Calculated properties

We ran DFT-HSE06 on an O vacancy with added 2 F near the interface of amorphous HfO2 on amorphous In2O3 (5.4 Å into the amorphous HfO2 from interface 1) (remark: one site in one model; shallow levels aren't counted) and found that its stable charge across the gap of amorphous In2O3 is 0.00 e.